CoRh4Al5 (space group P4/m) by WC → density of states within about 0.2 eV of the Fermi energy 0.325 states/eV per atom
MgLaRu₂Ge₂ (space group P4mm) by r²SCAN → density of states within about 0.2 eV of the Fermi energy 0.371 states/eV per atom, polarization-averaged intraband plasma energy 2.871 eV, ħω_p,ab 3.032 eV, ωp ∥ c 2.520 eV, bulk resistivity × MFP, directional mean 25.96 10⁻¹⁶ Ω m², bulk resistivity × MFP, basal plane 22.67 10⁻¹⁶ Ω m²
BaSrSn₂Se₆ (space group Amm2) by mTASK → density of states within about 0.2 eV of the Fermi energy 0.159 states/eV per atom
Pt₄Cu (space group I4/m) by r²SCAN → density of states within about 0.2 eV of the Fermi energy 1.174 states/eV per atom
Y₂AlC (space group R-3m) by LDA (VWN) → density of states within about 0.2 eV of the Fermi energy 0.765 states/eV per atom, mean magnitude of the group velocity on the Fermi surface 2.893 10⁵ m/s
ZrIn₂Ga (space group I4/mmm) by r²SCAN+D3(BJ)-ATM → density of states within about 0.2 eV of the Fermi energy 0.274 states/eV per atom, mean magnitude of the group velocity on the Fermi surface 7.974 10⁵ m/s
ZrNb2Mo3 (space group P4/mmm), on the lattice of TiNb2Mo3 by WC → density of states within about 0.2 eV of the Fermi energy 0.926 states/eV per atom
RuNi₂Al₃ (space group P4/mmm) by DFT-LDA → density of states within about 0.2 eV of the Fermi energy 0.371 states/eV per atom
Sc4AlGa3 (space group Cm), at 20 GPa by SG4 → density of states within about 0.2 eV of the Fermi energy 1.069 states/eV per atom
Ti₃W₃Si₄ (space group Amm2) by optB86b-vdW → density of states within about 0.2 eV of the Fermi energy 0.657 states/eV per atom
TaNb₄VC₃ (space group P3m1) by DFT-LDA (remark: doubtful: the k-mesh, or the interpolation on it, may be too coarse) → density of states within about 0.2 eV of the Fermi energy 0.448 states/eV per atom
Sc2CS (space group P63/mmc) by DFT-LDA → density of states within about 0.2 eV of the Fermi energy 0.087 states/eV per atom